Relaxed structures from a DFT study of a Ga vacancy near the interface of HfO2 on GaN(0001)

They can include metastable forms and reference structures, such as a clean host or a free molecule. Learned potentials proposed many of the starting structures, and made any amorphous part.

A periodic cell (Ga74H4Hf36N75O73, net moment 1 μB), relaxed in r2SCAN:
262
Lattice="11.4785 0 0 -0.4415 11.47 0 0.3635 -0.1144 23.3649" pbc="T T T"
O 3.012 3.76 0.033
N 11.015 4.763 0.005
N 6.803 0.466 0.061
N 5.955 3.43 0.084
N 10.296 7.947 0.055
N 1.01 10.39 0.089
N 0.755 1.884 0.179
N 9.105 2.686 0.162
N 7.039 8.692 0.201
N 4.215 9.415 0.19
N 8.105 5.704 0.319
N 4.892 6.476 0.261
N 1.931 7.405 0.294
N 9.425 11.043 0.256
N 3.786 1.007 0.375
Ga 4.591 4.632 0.74
Ga 8.856 9.168 0.663
Ga 2.852 10.647 0.75
Ga 8.559 0.932 0.776
Ga 7.67 3.857 0.829
Ga 9.941 6.209 0.826
Ga 0.558 8.566 0.761
Ga 5.907 10.124 0.813
Ga 0.192 0.14 0.892
Ga 5.505 1.699 0.868
Ga 10.869 3.038 0.91
Ga 6.704 6.942 0.948
Ga 2.432 2.234 1.019
Ga 3.596 7.712 1.042
N 8.537 0.855 2.738
N 4.537 4.644 2.73
N 0.537 8.522 2.744
N 8.939 9.239 2.684
N 2.783 10.753 2.749
N 0.133 0.089 2.81
N 5.458 1.619 2.804
N 10.755 3.125 2.829
N 7.657 3.896 2.786
N 9.859 6.184 2.764
N 5.878 10.065 2.783
N 2.371 2.353 2.896
N 1.45 5.416 2.896
N 6.742 6.938 2.862
N 3.655 7.729 2.93
Ga 6.786 0.35 3.42
Ga 3.7 1.05 3.431
Ga 8.98 2.624 3.421
Ga 5.872 3.412 3.41
Ga 2.756 4.202 3.409
Ga 11.218 4.931 3.419
Ga 8.101 5.676 3.429
Ga 4.963 6.412 3.442
Ga 1.831 7.176 3.379
Ga 10.268 7.991 3.376
Ga 7.19 8.757 3.389
Ga 4.118 9.524 3.434
Ga 1.023 10.258 3.41
Ga 9.387 11.008 3.37
Ga 0.582 1.86 3.478
N 10.25 7.973 5.348
N 9.381 11.015 5.338
N 6.76 0.325 5.369
N 3.666 1.067 5.376
N 0.55 1.85 5.411
N 8.952 2.608 5.381
N 5.867 3.389 5.364
N 2.779 4.14 5.399
N 11.123 4.905 5.408
N 8.064 5.679 5.383
N 4.968 6.433 5.392
N 1.856 7.225 5.387
N 7.18 8.739 5.357
N 4.101 9.506 5.384
N 0.995 10.263 5.37
Ga 0.101 0.055 5.988
Ga 8.519 0.822 6.002
Ga 5.433 1.597 5.976
Ga 2.335 2.356 5.976
Ga 10.706 3.134 6.03
Ga 7.631 3.892 5.996
Ga 4.534 4.651 5.998
Ga 1.428 5.424 5.964
Ga 9.825 6.195 6.012
Ga 6.732 6.958 5.997
Ga 3.624 7.715 5.976
Ga 0.533 8.474 5.995
Ga 8.938 9.241 6.002
Ga 5.863 10.01 5.996
Ga 2.764 10.757 5.996
N 11.562 0.052 7.944
N 5.42 1.586 7.923
N 2.306 2.338 7.927
N 4.528 4.65 7.945
N 3.611 7.707 7.948
N 5.84 10 7.95
N 2.747 10.75 7.945
N 8.501 0.81 7.964
N 10.69 3.116 8.009
N 7.617 3.887 7.957
N 1.404 5.407 7.963
N 9.796 6.192 7.979
N 6.712 6.96 7.967
N 0.505 8.462 7.962
N 8.924 9.242 7.968
Ga 3.649 1.075 8.515
Ga 5.844 3.368 8.547
Ga 2.754 4.127 8.508
Ga 0.968 10.247 8.542
Ga 6.726 0.305 8.571
Ga 0.552 1.82 8.566
Ga 8.911 2.59 8.589
Ga 11.11 4.923 8.6
Ga 8.031 5.681 8.588
Ga 4.934 6.441 8.566
Ga 1.843 7.197 8.561
Ga 10.222 7.966 8.637
Ga 7.162 8.747 8.614
Ga 4.079 9.48 8.57
Ga 9.377 11.008 8.626
N 3.651 1.074 10.444
N 6.715 0.305 10.522
N 0.559 1.808 10.544
N 5.831 3.363 10.492
N 2.767 4.1 10.457
N 7.99 5.68 10.549
N 4.887 6.438 10.531
N 4.059 9.477 10.534
N 0.961 10.238 10.48
N 8.881 2.574 10.576
N 11.077 4.915 10.611
N 1.805 7.176 10.55
N 10.197 7.959 10.607
N 7.137 8.767 10.572
N 9.381 11.009 10.595
Ga 1.43 5.34 11.035
Ga 2.729 10.774 11.034
Ga 5.398 1.586 11.127
Ga 2.35 2.323 11.052
Ga 10.682 3.087 11.05
Ga 7.561 3.892 11.107
Ga 4.516 4.63 11.082
Ga 6.667 6.985 11.108
Ga 0.487 8.495 11.114
Ga 11.597 0.008 11.205
Ga 8.458 0.756 11.169
Ga 3.561 7.716 11.159
Ga 5.797 10.037 11.208
Ga 9.716 6.2 11.294
Ga 8.892 9.238 11.343
O 2.583 10.992 12.838
O 5.309 1.492 12.929
O 10.598 2.759 12.888
O 1.816 5.206 12.873
O 6.344 7.016 12.937
H 8.843 9.337 12.893
O 2.407 2.396 12.965
O 7.54 3.869 13.013
O 4.64 4.45 12.974
O 3.353 7.863 13.046
O 0.644 8.584 13.006
O 0.382 -0.046 13.072
O 8.323 0.699 13.103
O 9.346 6.283 13.098
O 5.666 10.119 13.085
Hf 8.824 2.574 13.898
Hf 1.503 6.979 13.869
Hf 0.556 1.743 13.993
Hf 3.992 0.761 14.135
Hf 3.03 4.015 14.098
Hf 6.26 5.258 14.114
Hf 5.162 8.29 14.064
Hf 1.351 10.123 14.323
Hf 7 11.091 14.622
O 4.762 6.396 14.806
O 11.435 6.058 14.874
O 6.902 9.037 14.892
Hf 9.383 6.118 15.02
O 1.973 0.722 15.073
O 9.448 4.012 15.137
O 3.221 10.386 15.141
O 1.337 3.245 15.197
O 10.447 1.555 15.25
O 2.444 5.644 15.292
O 3.958 2.514 15.391
O 5.666 0.414 15.465
O 7.397 6.319 15.491
O 1.657 8.147 15.502
O 7.862 1.773 15.592
O 6.261 4.005 15.687
O -0.082 10.045 15.721
O 8.558 10.637 15.865
O 4.531 8.527 16.071
O 9.61 7.856 16.172
Hf 0.72 4.86 16.361
Hf 3.585 6.871 16.493
Hf 10.692 0.001 16.635
Hf 5.927 2.214 16.637
Hf 7.803 8.719 16.654
Hf 4.295 10.466 16.898
Hf 2.489 2.078 16.988
Hf 9.153 2.93 16.971
O 4.802 5.484 17.14
Hf 0.032 8.452 17.09
O 6.307 10.121 17.138
O 8.984 5.147 17.187
O 0.766 1.167 17.412
O 2.307 4.194 17.375
O 11.086 3.647 17.492
Hf 6.835 5.273 17.496
O 0.144 6.349 17.623
O 3.463 0.443 17.702
O 7.335 3.183 17.82
O 7.031 7.289 17.941
O 9.774 1.266 18.012
O 4.435 2.827 18.023
O 1.638 8.912 18.077
O 10.513 10.006 18.103
O 5.907 0.711 18.201
O 3.081 6.666 18.49
O 8.108 9.462 18.707
O 4.374 9.56 18.728
Hf 3.684 4.71 18.777
Hf 10.097 5.419 18.834
Hf 11.528 2.119 19.118
O 2.167 2.447 19.191
Hf 6.3 10.448 19.191
O 5.622 4.961 19.297
O 9.895 7.409 19.255
O 8.035 5.404 19.46
Hf 4.315 1.31 19.55
O 10.011 3.496 19.582
Hf 2.847 8.507 19.57
Hf 7.822 7.538 19.84
Hf 9.602 10.358 19.903
O 11.376 0.47 20.279
O 8.28 0.057 20.39
O 6.308 8.832 20.466
O 5.579 2.611 20.629
O 2.502 10.175 20.589
O 5.622 0.077 20.654
O 1.233 7.379 20.733
Hf 6.684 4.45 20.837
O 3.083 4.652 20.77
O 11.265 9.629 20.96
O 0.296 2.873 21.109
O 10.171 5.653 21.086
O 3.924 7.483 21.095
O 8.971 8.762 21.108
O 8.109 3.072 21.208
O 2.939 1.251 21.264
Hf 10.748 7.684 21.265
O 6.861 6.446 21.403
Hf 7.042 1.25 21.459
Hf 1.122 11.087 21.463
Hf 10.041 3.714 21.648
Hf 2.176 3.101 21.715
Hf 2.388 6.333 21.951
Hf 5.582 7.973 22.122
N 0.981 4.899 22.619
H 9.815 10.98 22.604
H 4.049 0.983 22.725
H 8.375 5.794 22.688

A periodic cell (Ga74H4Hf36N75O73, charge +2, net moment 1 μB), relaxed in r2SCAN:
262
Lattice="11.4785 0 0 -0.4415 11.47 0 0.3635 -0.1144 23.3649" pbc="T T T"
N 6.797 0.493 0.049
N 0.745 1.895 0.14
N 9.137 2.757 0.131
N 5.941 3.477 0.064
N 10.271 7.976 0.061
N 1.002 10.374 0.104
N 4.867 6.497 0.247
N 7.017 8.713 0.19
N 4.193 9.428 0.186
N 9.413 11.079 0.231
N 11.212 4.93 0.312
N 8.09 5.737 0.33
N 1.908 7.372 0.256
N 3.777 1.033 0.365
Ga 4.557 4.653 0.73
Ga 8.831 9.22 0.66
Ga 8.548 0.961 0.769
Ga 7.649 3.896 0.837
Ga 0.549 8.554 0.775
Ga 5.882 10.147 0.827
Ga 2.846 10.67 0.765
Ga 0.188 0.136 0.882
Ga 5.496 1.735 0.855
Ga 9.797 6.367 0.949
Ga 2.419 2.268 0.996
Ga 10.861 2.961 0.957
Ga 6.663 6.965 0.964
Ga 3.573 7.722 1.036
N 8.523 0.885 2.72
N 4.507 4.664 2.713
N 0.521 8.532 2.743
N 8.921 9.264 2.675
N 2.769 10.774 2.747
N 0.119 0.108 2.795
N 5.445 1.644 2.785
N 10.737 3.139 2.837
N 7.64 3.919 2.781
N 9.822 6.219 2.827
N 5.861 10.085 2.78
N 2.351 2.375 2.87
N 1.412 5.437 2.868
N 6.716 6.96 2.865
N 3.625 7.747 2.919
Ga 6.769 0.374 3.417
Ga 3.685 1.075 3.423
Ga 8.953 2.644 3.439
Ga 5.845 3.432 3.409
Ga 2.728 4.223 3.405
Ga 11.195 4.95 3.449
Ga 4.934 6.432 3.446
Ga 1.81 7.191 3.397
Ga 10.253 8.038 3.416
Ga 7.174 8.78 3.401
Ga 4.099 9.54 3.438
Ga 1.01 10.275 3.411
Ga 9.372 11.035 3.371
Ga 0.577 1.869 3.49
Ga 8.057 5.694 3.467
N 9.367 11.034 5.331
N 6.749 0.344 5.359
N 3.652 1.087 5.363
N 0.538 1.866 5.41
N 8.938 2.627 5.383
N 5.852 3.408 5.355
N 2.758 4.161 5.385
N 11.107 4.922 5.415
N 8.044 5.695 5.4
N 4.951 6.45 5.388
N 1.84 7.235 5.386
N 10.237 7.996 5.365
N 7.168 8.757 5.358
N 4.088 9.521 5.379
N 0.982 10.278 5.363
Ga 0.089 0.069 5.992
Ga 8.506 0.838 6.006
Ga 5.421 1.615 5.972
Ga 2.324 2.374 5.977
Ga 10.693 3.147 6.041
Ga 7.612 3.906 6.009
Ga 4.517 4.668 5.996
Ga 1.414 5.439 5.984
Ga 9.808 6.214 6.026
Ga 6.712 6.979 6.009
Ga 3.609 7.731 5.981
Ga 0.523 8.492 6.007
Ga 8.922 9.264 6.016
Ga 5.849 10.028 5.996
Ga 2.752 10.776 5.993
N 11.555 0.064 7.942
N 5.415 1.6 7.915
N 2.299 2.353 7.922
N 4.519 4.663 7.939
N 3.601 7.719 7.946
N 5.833 10.014 7.944
N 2.739 10.763 7.938
N 8.496 0.823 7.962
N 10.683 3.128 8.011
N 7.611 3.899 7.96
N 1.396 5.418 7.968
N 9.788 6.206 7.985
N 6.703 6.975 7.972
N 0.497 8.473 7.965
N 8.916 9.256 7.973
Ga 3.644 1.088 8.505
Ga 5.838 3.382 8.543
Ga 2.749 4.138 8.509
Ga 0.961 10.259 8.54
Ga 6.721 0.318 8.567
Ga 0.546 1.831 8.566
Ga 8.904 2.602 8.594
Ga 11.101 4.934 8.607
Ga 8.023 5.693 8.593
Ga 4.925 6.453 8.565
Ga 1.836 7.21 8.566
Ga 10.213 7.98 8.644
Ga 7.153 8.762 8.618
Ga 4.073 9.493 8.565
Ga 9.37 11.021 8.63
N 3.654 1.083 10.432
N 6.719 0.313 10.517
N 0.558 1.814 10.545
N 5.834 3.377 10.487
N 2.768 4.109 10.457
N 4.885 6.448 10.529
N 4.059 9.485 10.529
N 0.959 10.242 10.478
N 8.882 2.584 10.58
N 11.076 4.923 10.617
N 7.987 5.689 10.553
N 1.802 7.183 10.554
N 10.193 7.968 10.616
N 7.134 8.778 10.575
N 9.38 11.019 10.598
Ga 2.352 2.329 11.037
Ga 1.429 5.346 11.03
Ga 2.728 10.782 11.009
Ga 5.402 1.598 11.104
Ga 10.683 3.094 11.051
Ga 7.564 3.9 11.109
Ga 4.519 4.641 11.074
Ga 6.665 6.996 11.102
Ga 0.485 8.5 11.115
Ga 11.597 0.012 11.197
Ga 8.459 0.766 11.168
Ga 3.56 7.725 11.152
Ga 5.795 10.048 11.203
Ga 9.713 6.207 11.296
Ga 8.887 9.25 11.345
O 2.594 10.997 12.817
O 5.338 1.511 12.908
O 10.612 2.759 12.895
O 1.826 5.204 12.872
O 6.346 7.02 12.937
H 8.831 9.359 12.898
O 2.419 2.388 12.953
O 7.563 3.874 13.024
O 4.662 4.459 12.971
O 3.357 7.858 13.048
O 0.658 8.575 13.014
O 0.404 -0.061 13.072
O 8.344 0.71 13.108
O 9.346 6.27 13.106
O 5.667 10.129 13.087
Hf 8.843 2.581 13.904
Hf 1.524 6.972 13.867
Hf 0.571 1.731 13.973
Hf 4.035 0.747 14.091
Hf 3.044 4.009 14.066
Hf 6.28 5.269 14.102
Hf 5.162 8.296 14.053
Hf 1.376 10.12 14.293
Hf 7.041 11.065 14.607
O 4.775 6.387 14.809
O 11.449 6.064 14.88
O 6.921 9.018 14.868
Hf 9.399 6.098 15.018
O 2.01 0.724 15.078
O 3.257 10.363 15.103
O 1.353 3.224 15.187
O 9.501 3.994 15.174
O 10.484 1.533 15.261
O 3.997 2.5 15.348
O 2.45 5.612 15.307
O 5.701 0.399 15.441
O 7.414 6.333 15.51
O 1.685 8.125 15.517
O 7.899 1.758 15.607
O 6.309 4.002 15.683
O -0.045 10.036 15.707
O 8.59 10.6 15.868
O 4.55 8.505 16.074
O 9.63 7.833 16.187
Hf 0.716 4.828 16.344
Hf 3.611 6.836 16.48
Hf 10.716 -0.028 16.619
Hf 5.958 2.201 16.593
Hf 7.801 8.655 16.628
Hf 2.53 2.04 16.89
Hf 4.323 10.452 16.854
Hf 9.163 2.886 16.997
Hf 0.067 8.423 17.035
O 4.79 5.417 17.136
O 6.333 10.089 17.117
O 8.973 5.117 17.214
O 0.815 1.177 17.449
O 2.278 4.102 17.381
O 11.093 3.643 17.54
Hf 6.825 5.231 17.502
O 0.131 6.317 17.62
O 3.463 0.406 17.68
O 7.337 3.148 17.827
O 9.822 1.22 18.026
O 4.436 2.783 17.97
O 7.028 7.244 17.958
O 1.624 8.908 18.096
O 10.54 9.976 18.095
O 5.926 0.685 18.171
O 3.077 6.611 18.482
O 8.132 9.411 18.693
O 4.381 9.548 18.695
Hf 3.662 4.638 18.761
Hf 10.101 5.356 18.82
Hf 11.57 2.097 19.118
Hf 6.326 10.413 19.153
O 2.256 2.48 19.344
O 5.601 4.926 19.307
O 9.891 7.306 19.328
Hf 4.342 1.262 19.484
O 8.043 5.349 19.518
Hf 2.888 8.477 19.502
O 9.944 3.386 19.553
Hf 7.817 7.499 19.841
Hf 9.613 10.343 19.872
O 11.395 0.488 20.33
O 8.277 0.031 20.362
O 6.313 8.815 20.45
O 5.614 0.018 20.613
O 5.515 2.574 20.634
O 1.227 7.263 20.736
O 2.543 9.998 20.704
O 3.061 4.636 20.776
Hf 6.633 4.431 20.86
O 11.284 9.57 20.893
O 0.346 3.056 21.11
O 3.966 7.47 21.075
O 8.979 8.755 21.096
O 2.969 1.1 21.242
O 8.038 3.009 21.189
O 10.217 5.555 21.209
Hf 10.739 7.653 21.254
Hf 7.004 1.19 21.423
O 6.85 6.437 21.418
Hf 9.947 3.629 21.546
Hf 1.147 10.97 21.464
Hf 2.258 2.934 21.575
Hf 2.522 6.361 21.872
Hf 5.628 8.011 22.139
H 9.798 11.026 22.579
H 4.055 0.966 22.712
H 8.379 5.828 22.698
N 0.937 5.091 22.9
O 3.32 3.673 23.323

A periodic cell (Ga74H4Hf36N75O73, charge -3), relaxed in r2SCAN:
262
Lattice="11.4785 0 0 -0.4415 11.47 0 0.3635 -0.1144 23.3649" pbc="T T T"
N 6.704 0.457 0.074
N 0.59 1.742 0.142
N 8.914 2.603 0.076
N 5.786 3.457 0.075
N 10.248 7.906 0.106
N 0.971 10.338 0.124
N 4.851 6.463 0.204
N 7.003 8.686 0.232
N 4.166 9.424 0.223
N 7.98 5.704 0.317
N 1.863 7.245 0.265
N 9.334 10.976 0.322
N 3.655 1.046 0.388
Ga 4.318 4.624 0.721
Ga 0.553 8.48 0.745
Ga 8.832 9.108 0.725
Ga 8.472 0.884 0.775
Ga 5.388 1.7 0.842
Ga 10.728 3.049 0.768
Ga 7.562 3.838 0.766
Ga 9.905 6.092 0.773
Ga 5.846 10.14 0.846
Ga 2.783 10.666 0.764
Ga 0.112 0.054 0.945
Ga 2.257 2.349 0.918
Ga 6.628 6.904 0.975
Ga 3.514 7.69 0.991
N 4.458 4.623 2.736
N 8.889 9.186 2.735
N 8.473 0.809 2.754
N 5.389 1.593 2.794
N 10.681 3.079 2.758
N 7.584 3.861 2.757
N 9.799 6.14 2.752
N 0.501 8.475 2.754
N 5.831 10.031 2.809
N 2.732 10.723 2.771
N 0.071 0.031 2.858
N 2.282 2.323 2.853
N 6.675 6.906 2.883
N 3.601 7.698 2.902
N 1.387 5.383 2.977
Ga 6.719 0.33 3.424
Ga 3.614 1.04 3.395
Ga 0.507 1.833 3.444
Ga 8.922 2.591 3.387
Ga 5.803 3.389 3.386
Ga 2.688 4.147 3.409
Ga 11.143 4.872 3.387
Ga 8.05 5.633 3.411
Ga 4.892 6.378 3.444
Ga 1.788 7.14 3.387
Ga 10.232 7.928 3.375
Ga 7.137 8.717 3.415
Ga 4.063 9.486 3.431
Ga 0.973 10.211 3.423
Ga 9.324 10.965 3.395
N 6.711 0.28 5.376
N 3.613 1.027 5.362
N 0.5 1.809 5.401
N 8.911 2.56 5.37
N 5.822 3.345 5.356
N 2.738 4.087 5.412
N 11.073 4.851 5.406
N 8.021 5.632 5.382
N 4.921 6.391 5.402
N 1.823 7.186 5.41
N 10.215 7.92 5.366
N 7.138 8.692 5.384
N 4.06 9.458 5.393
N 0.952 10.215 5.391
N 9.334 10.965 5.366
Ga 11.538 0.018 5.997
Ga 8.472 0.777 6.008
Ga 5.38 1.551 5.969
Ga 2.284 2.307 5.981
Ga 10.664 3.087 6.036
Ga 7.59 3.841 5.988
Ga 4.49 4.604 6.003
Ga 1.383 5.374 5.951
Ga 9.786 6.137 6.02
Ga 6.69 6.905 6.009
Ga 3.586 7.671 6.004
Ga 0.495 8.427 6.019
Ga 8.902 9.187 6.023
Ga 5.819 9.965 6.012
Ga 2.724 10.718 5.999
N 5.391 1.517 7.917
N 2.28 2.283 7.936
N 11.533 0.011 7.96
N 8.468 0.748 7.971
N 10.672 3.068 8.022
N 7.595 3.822 7.952
N 4.506 4.593 7.953
N 1.382 5.354 7.97
N 9.776 6.128 7.996
N 6.689 6.899 7.983
N 3.59 7.653 7.977
N 0.478 8.411 7.991
N 8.896 9.183 7.992
N 5.81 9.941 7.967
N 2.718 10.699 7.952
Ga 3.623 1.021 8.539
Ga 5.82 3.295 8.544
Ga 2.731 4.071 8.527
Ga 6.697 0.243 8.603
Ga 0.533 1.776 8.604
Ga 8.896 2.524 8.595
Ga 11.103 4.87 8.641
Ga 8.009 5.612 8.602
Ga 4.913 6.379 8.598
Ga 1.82 7.138 8.59
Ga 7.131 8.687 8.645
Ga 4.048 9.433 8.601
Ga 0.94 10.206 8.565
Ga 10.193 7.902 8.662
Ga 9.35 10.955 8.65
N 3.647 1.01 10.46
N 5.827 3.26 10.47
N 2.774 4.037 10.469
N 0.934 10.202 10.501
N 6.7 0.216 10.553
N 0.562 1.776 10.58
N 8.893 2.483 10.562
N 7.983 5.588 10.558
N 4.883 6.367 10.564
N 1.798 7.123 10.58
N 10.177 7.881 10.629
N 7.116 8.693 10.6
N 4.033 9.428 10.556
N 9.369 10.946 10.619
N 11.104 4.866 10.671
Ga 2.376 2.271 11.123
Ga 10.665 3.037 11.097
Ga 7.558 3.778 11.09
Ga 4.531 4.538 11.118
Ga 1.481 5.279 11.126
Ga 6.67 6.903 11.146
Ga 0.468 8.448 11.119
Ga 2.707 10.725 11.09
Ga 8.437 0.679 11.22
Ga 5.389 1.504 11.182
Ga 3.563 7.663 11.189
Ga 11.578 -0.016 11.251
Ga 9.697 6.121 11.345
Ga 5.768 9.953 11.293
Ga 8.876 9.17 11.365
O 10.566 2.789 12.94
O 4.85 4.222 12.927
O 2.121 5.252 12.91
H 8.859 9.24 12.913
O 2.508 10.991 12.874
O 5.326 1.285 12.977
O 2.524 2.34 13
O 7.554 3.645 12.953
O 6.437 6.897 12.979
O 0.616 8.592 12.987
O 0.332 0.059 13.108
O 8.285 0.587 13.137
O 9.231 6.183 13.131
O 3.387 7.858 13.064
O 5.624 9.919 13.146
Hf 1.532 6.996 13.872
Hf 0.685 1.918 13.969
Hf 8.819 2.416 14.011
Hf 6.498 5.102 14.078
Hf 3.89 0.813 14.194
Hf 5.137 8.027 14.174
Hf 3.403 4.31 14.341
Hf 1.218 10.156 14.33
O 4.751 6.03 14.602
O 11.459 5.927 14.657
Hf 6.858 11.046 14.715
O 6.82 8.946 14.974
O 1.538 3.433 15.069
Hf 9.475 6.097 15.074
O 1.834 0.796 15.157
O 8.946 4.05 15.168
O 3.033 10.435 15.193
O 10.456 1.744 15.323
O 2.449 5.861 15.379
O 1.494 8.24 15.442
O 3.951 2.517 15.487
O 5.51 0.369 15.553
O 7.71 1.621 15.557
O 7.466 6.298 15.6
O 6.035 4.052 15.718
O 11.303 10.081 15.761
O 8.527 10.635 15.885
O 4.297 8.364 16.068
Hf 0.755 4.858 16.326
O 9.689 7.831 16.301
Hf 10.714 0.108 16.645
Hf 5.946 2.199 16.707
Hf 7.805 8.749 16.674
O 10.172 5.121 16.895
Hf 2.991 7.096 16.933
Hf 4.13 10.348 16.893
Hf 2.394 2.185 17.084
Hf 9.389 3.123 17.094
O 6.195 10.163 17.084
O 4.625 5.766 17.249
Hf 0.052 8.559 17.21
O 0.187 3.202 17.308
O 2.431 4.349 17.408
Hf 6.604 5.433 17.39
O 0.774 6.565 17.429
O 0.88 0.887 17.605
O 7.502 3.452 17.604
O 3.567 0.526 17.701
O 2.077 8.89 17.843
O 6.718 7.494 17.893
O 9.786 1.343 18.033
O 4.451 2.869 18.124
O 10.519 10.127 18.144
O 6.118 0.904 18.336
O 8.454 5.974 18.696
O 8.096 9.494 18.673
Hf 10.395 5.791 18.836
O 4.402 9.713 18.848
Hf 3.794 4.77 18.887
O 3.106 6.731 18.939
Hf 11.547 2.139 19.125
O 10.787 7.752 19.108
O 2.156 2.526 19.231
O 10.123 3.732 19.23
Hf 6.303 10.543 19.15
O 5.885 4.924 19.257
Hf 4.287 1.257 19.594
Hf 7.663 7.568 19.762
Hf 2.856 8.684 19.754
Hf 9.613 10.366 19.925
O 11.382 0.453 20.273
O 8.341 0.085 20.424
O 2.286 10.465 20.409
O 6.323 8.94 20.521
O 5.667 0.069 20.704
O 5.554 2.501 20.674
O 1.583 4.981 20.733
O 10.1 5.855 20.915
O 9.022 8.566 20.88
O 4.045 4.685 21.007
O 1.4 7.68 20.968
O 11.562 2.788 21.125
O 7.937 3.349 21.186
Hf 6.129 4.402 21.187
O 3.985 7.688 21.182
O 2.917 1.392 21.276
O 6.837 6.443 21.258
Hf 10.893 7.766 21.328
O 11.104 9.778 21.268
Hf 7.091 1.307 21.456
Hf 2.05 3.257 21.619
Hf 9.977 3.873 21.598
Hf 1.012 11.303 21.563
Hf 2.66 6.275 21.858
Hf 5.686 8.048 22.181
H 3.939 1.03 22.735
H 8.264 5.794 22.682
H 9.784 10.872 22.673
N 11.096 4.585 23.21
N 3.023 3.862 23.351
